Formula  Space group  Functional  E_g (r2SCAN, no SOC) [eV]
C17H14N4OS  P-1  DFT-r2SCAN  2.71
C28H26N2Te2  P-1, No. 2  DFT-r2SCAN  1.42
C2H4N4O  P21/c, No. 14  DFT-r2SCAN  4.27
Te2SeO7  Pmn21, No. 31  DFT-r2SCAN  3.66
Y3AlS6  Cmc21  DFT-r2SCAN  2.64
GeAs2O4  P21/c, No. 14  DFT-r2SCAN  3.28
Sr3Lu4O9  R32, No. 155  DFT-r2SCAN  3.52
FrRbS2  Imm2, No. 44  DFT-r2SCAN  1.89